According to r²SCAN on HSE06 geometries, v_O–H_i in alpha-quartz germanium oxide (space group P3121, No. 152) (charge 0, spin 1/2, about C1 symmetry, nucleus: Ge with 3 O at 1.78 to 2.17 Å, 2.78 Å from the atom with the most spin) (remark: this charge is never the stable one) has a quadrupole coupling eQVzz/h of ⁷³Ge of -98.7 MHz and a net spin on the atom (in its Voronoi cell) of 0.206 electrons.